First-principles data

We ran RPBE//rev-vdW-DF2 on the reaction SiH4* + Cl* → SiH3* + HCl* on Ru/Si-terminated CsCl-type RuSi(110) precovered with 7.2 Cl per nm² (cell cross-section 0.97 nm^2) (remark: an adsorbed state may be short-lived; the surface itself rearranges; the layer rearranges into a higher form than its reference, and a lower one may exist) and found that its reverse activation barrier from the separately adsorbed products is 1.01 eV.
When bond cleavage in HCOOH* yielding HCOO* and H* on the (111) facet of Ir after preadsorption of 1.2 C5H4Et per nm² (cell cross-section 1.61 nm^2) is calculated with RPBE//rev-vdW-DF2, the reverse activation barrier from the separately adsorbed products is 0.60 eV.
When the dissociation of adsorbed HCHO into adsorbed HCO and H on Cl-precovered Mo(110) (8.9 Cl atoms per nm²) (cell cross-section 1.12 nm^2) is calculated with RPBE//rev-vdW-DF2 (remark: the layer rearranges into a higher form than its reference, and a lower one may exist), the reverse activation barrier from the separately adsorbed products is 0.67 eV and the E_TS(covered) − E_TS(clean), both relative to the gas phase is 2.43 eV.
When SiH4* → SiH3* + H* on CoSi(100) (Co/Si-terminated) with 1.3 nm⁻² of preadsorbed N,N'-diisopropylacetamidinate (1.56 nm² cell, iPr-amd: N,N'-diisopropylacetamidinate) is calculated with optB88-vdW//rev-vdW-DF2 (remark: the same calculation in rev-vdW-DF2 missed its lab check on clean surfaces' barriers; the saddle has no imaginary mode on a rigid slab; the saddle is mainly another motion than the bond's breaking), the reverse activation barrier from the separately adsorbed products is 0.41 eV and the transition-state level on the energy profile, with the gas-phase reactant as zero is -1.01 eV.
We ran RPBE//rev-vdW-DF2 on SiH2I2* dissociating into SiHI2* and H* on Ni/Si-terminated NiSi (111) precovered with 1.9 1-dimethylamino-2-propoxide per square nanometre (1.54 nm² cell, dmap: 1-dimethylamino-2-propoxide) (remark: the layer rearranges into a lower form than its reference; the layer has a lower arrangement that the search missed) and found that its reverse activation barrier from the separately adsorbed products is 0.47 eV.
When the reaction H2O* + O* → 2 OH* on Ni-terminated δ-Ni2Si(100) (axes b < a < c) precovered with 15.3 Si per nm² (cell cross-section 1.05 nm^2) is calculated with rev-vdW-DF2 (remark: this method missed its lab check on clean surfaces' barriers; the top lies below the separated reactants or products), the reverse activation barrier from the separately adsorbed products is 0.08 eV and the E_TS(covered) − E_TS(clean), both relative to the gas phase is -1.52 eV.